First-principles data

Nb2Co (I4/mcm) was studied in DFT-r2SCAN, where its frequency of the lowest Γ-point optical mode (negative values denote imaginary frequencies) equals 133.5 cm-1.
rock-salt LaO (Fm-3m) (+3% biaxial strain in the (001) plane) was studied in DFT-r2SCAN, where its density of states within about 0.2 eV of the Fermi energy equals 0.530 states/eV per atom, its avg. Fermi velocity vF equals 6.779 10⁵ m/s, its unscreened plasma energy averaged over polarisation directions equals 6.448 eV, its intraband plasma energy for polarisation parallel to the basal plane equals 6.389 eV, its bare c-axis plasma frequency ωp,c equals 6.566 eV and its directionally averaged resistivity–mean free path product equals 9.012 10⁻¹⁶ Ω m².